Calculations on Ge$_{22}$Ga$_{12}$Sb$_{12}$Se$_{54}$ glass with r²SCAN with HSE06's shift (remark: a learned potential made the glass) yield a refractive index n at λ = 1550 nm of 3.165.
Calculations on Si$_{61}$C$_{20}$N$_{19}$ glass (2.745 g/cm3) with r2SCAN (remark: a learned potential made the glass) yield a low-frequency dielectric constant of 15.5.
Calculations on amorphous Si50B25Li25 oxide with r²SCAN with HSE06's shift (remark: a learned potential made the glass) yield a calculated E$_{Tauc}$ of 7.33 eV and a refractive index n at λ = 633 nm of 1.511.
Calculations on 29.9Al$_{2}$O$_{3}$-39HfO$_{2}$-31.2SiO$_{2}$ glass (mol%) with r2SCAN (remark: a learned potential made the glass) yield a low-frequency dielectric constant of 9.83.
Calculations on 39.9Al$_{2}$O$_{3}$-49MgO-11.2TiO$_{2}$ glass (mol%) with r²SCAN+rVV10 (remark: a learned potential made the glass) yield a volumetric mass density of 3.124 g cm⁻³, a Young's modulus (Y) of 126 GPa, an average cation CN of 4.61, a mean bond length of 1.891 angstrom and an energy of formation ΔE$_{f}$ of -3.14 eV/atom.
With r²SCAN with HSE06's shift, we obtain for Si$_{0.75}$Mg$_{0.25}$O$_{1.126}$N$_{0.416}$ glass (remark: a learned potential made the glass) a calculated E$_{Tauc}$ of 5.66 eV and a refractive index n at λ = 633 nm of 1.683.
With r²SCAN+rVV10, we obtain for Ge$_{26}$Se$_{64}$Te$_{10}$ glass (remark: a learned potential made the glass) a volumetric mass density of 4.266 g cm⁻³, a Young's modulus (Y) of 13.0 GPa, a mean number of nearest neighbours of 2.52, a mean bond length of 2.408 angstrom and an energy of formation ΔE$_{f}$ of -0.146 eV/atom.
With r2SCAN, we obtain for W$_{67}$Ni$_{33}$ glass (remark: a learned potential made the glass) a volumetric mass density of 16.48 g cm⁻³, a mean number of nearest neighbours of 12.5, a mean bond length of 2.741 angstrom and an energy of formation ΔE$_{f}$ of 0.270 eV/atom.